{"formula": "C6H14N8O2", "sg": "No. 15", "xc": "r2SCAN+rVV10", "hole effective mass along b [m_0]": 5.6, "mh* (17° from a*) [m_0]": 13, "mh at 17° to [001] [m_0]": 20}
{"formula": "KAsClF3", "sg": "No. 2", "xc": "r2SCAN meta-GGA", "hole mass mh at 10° off the b-axis [m_0]": 3.1, "mh* (27° from a) [m_0]": 9.3, "hole effective mass at 11 degrees from the direction perpendicular to the ab plane [m_0]": 23}
{"formula": "CeNa8O6", "sg": "No. 148", "xc": "r2SCAN meta-GGA", "valence-band hole effective mass within the ab plane [m_0]": 9.2, "c-axis hole mass mh,c [m_0]": 9.5}
{"formula": "dirubidium uranium hexachloride", "sg": "No. 12", "xc": "r2SCAN+U", "mh* (17° from a) [m_0]": 17, "hole effective mass along b [m_0]": 21}
{"formula": "Pd3NiCs2F12", "sg": "No. 12", "xc": "r2SCAN+U", "hole effective mass along b [m_0]": 0.97, "hole effective mass at 5° from [10−1] [m_0]": 23}
{"formula": "Sc2DyK3Te6", "sg": "No. 12", "xc": "r2SCAN+rVV10", "mh* along a [m_0]": 0.33, "hole effective mass along b [m_0]": 0.33, "hole effective mass mh* normal to the (001) plane [m_0]": 2.5}
{"formula": "W4Ca3SrBa8O24", "sg": "No. 2", "xc": "r2SCAN meta-GGA", "mh* (4° from a) [m_0]": 3.9, "hole effective mass mh* at 2° from the b* axis [m_0]": 8.6, "hole effective mass at 9 degrees from the direction perpendicular to the ab plane [m_0]": 11}
{"formula": "GdTmCu2O4", "sg": "P-3m1", "xc": "r2SCAN meta-GGA", "valence-band hole effective mass within the ab plane [m_0]": 2.7, "c-axis hole mass mh,c [m_0]": 14}
{"formula": "celestine (strontium sulphate)", "xc": "r2SCAN meta-GGA", "hole effective mass along b [m_0]": 2.2, "c-axis hole mass mh,c [m_0]": 4.7, "mh* along a [m_0]": 17}
{"formula": "C14H14O6", "sg": "No. 2", "xc": "r2SCAN+rVV10", "hole mass mh at 9° off the b-axis [m_0]": 1.9, "mh* (4° from a) [m_0]": 5.8}
{"formula": "disilver carbonate", "sg": "No. 15", "xc": "r2SCAN meta-GGA", "mh* (2° from a) [m_0]": 0.83, "hole effective mass along b [m_0]": 1.9, "hole effective mass at 2 degrees from the direction perpendicular to the ab plane [m_0]": 41}
{"formula": "AcLiOS", "sg": "No. 129", "xc": "r2SCAN meta-GGA", "valence-band hole effective mass within the ab plane [m_0]": 1.9, "c-axis hole mass mh,c [m_0]": 1.9}